Calculated properties

Crystal & Symmetry & Theory & Result \\
\hline
Ba$_{2}$SrIn$_{2}$ & #164 & GGA-PBEsol & elastic constant C33 37.33 GPa; elastic constant C44 10.08 GPa; Drude plasma energy (mean over directions) 1.986 eV; Drude plasma energy (in the basal plane) 2.007 eV; Drude plasma energy (along c) 1.943 eV; resistivity times mean free path, ρλ (mean over directions) 42.53 10⁻¹⁶ Ω m² \\
Ti4MoAl3 & I4/mmm & GGA-PBEsol & elastic constant C33 150.2 GPa; elastic constant C44 105.3 GPa; Poisson's ratio (Hill average) 0.343; longitudinal speed of sound in a polycrystal 6.418 km/s; transverse speed of sound in a polycrystal 3.140 km/s; elastic Debye temperature 419.9 K \\
La$_{2}$Ru$_{2}$GeSi & #99 & GGA-PBEsol & elastic constant C33 92.19 GPa; elastic constant C44 20.41 GPa; Drude plasma energy (mean over directions) 3.428 eV; Drude plasma energy (in the basal plane) 3.202 eV; Drude plasma energy (along c) 3.839 eV; resistivity times mean free path, ρλ (mean over directions) 15.19 10⁻¹⁶ Ω m² \\
Mg$_{2}$NiCu$_{3}$ & #166 & HSE & elastic constant C33 170.6 GPa; elastic constant C44 42.66 GPa; Poisson's ratio (Hill average) 0.297; longitudinal speed of sound in a polycrystal 5.188 km/s; transverse speed of sound in a polycrystal 2.786 km/s; elastic Debye temperature 382.9 K \\
YTi$_{2}$InC & #123 & GGA-PBEsol & elastic constant C33 260.5 GPa; elastic constant C44 64.42 GPa; Poisson's ratio (Hill average) 0.220; longitudinal speed of sound in a polycrystal 6.332 km/s; transverse speed of sound in a polycrystal 3.793 km/s; elastic Debye temperature 482.2 K \\
NaPd$_{3}$B & #191 & HSE & elastic constant C33 277.2 GPa; elastic constant C44 1.19 GPa; Poisson's ratio (Hill average) 0.402 \\
TaNb$_{2}$Ti$_{2}$N$_{5}$ & #156 & GGA-PBEsol & elastic constant C33 800.9 GPa; elastic constant C44 162.7 GPa; Poisson's ratio (Hill average) 0.236; longitudinal speed of sound in a polycrystal 8.199 km/s; transverse speed of sound in a polycrystal 4.819 km/s; elastic Debye temperature 733.1 K \\
ZrTaSi & I4/mmm & GGA-PBEsol & elastic constant C33 345.1 GPa; elastic constant C44 86.52 GPa; Poisson's ratio (Hill average) 0.324 \\
ZrCu$_{2}$Sn & #194 & GGA-PBEsol & elastic constant C33 191.1 GPa; elastic constant C44 66.09 GPa; Poisson's ratio (Hill average) 0.322; longitudinal speed of sound in a polycrystal 4.891 km/s; transverse speed of sound in a polycrystal 2.506 km/s; elastic Debye temperature 328.5 K \\
LaPtGe2Sn & I4mm & GGA-PBEsol & elastic constant C33 137.9 GPa; elastic constant C44 23.46 GPa; Poisson's ratio (Hill average) 0.371; longitudinal speed of sound in a polycrystal 3.842 km/s; transverse speed of sound in a polycrystal 1.738 km/s; elastic Debye temperature 209.3 K \\
TiRu$_{4}$Al$_{3}$ & #139 & GGA-PBEsol & elastic constant C33 362.9 GPa; elastic constant C44 113.6 GPa; Poisson's ratio (Hill average) 0.289; longitudinal speed of sound in a polycrystal 6.705 km/s; transverse speed of sound in a polycrystal 3.652 km/s; elastic Debye temperature 510.3 K \\
V$_{4}$In$_{2}$CO & #164 & GGA-PBEsol & elastic constant C33 267.4 GPa; elastic constant C44 90.00 GPa; Poisson's ratio (Hill average) 0.312; longitudinal speed of sound in a polycrystal 5.722 km/s; transverse speed of sound in a polycrystal 2.992 km/s; elastic Debye temperature 421.5 K \\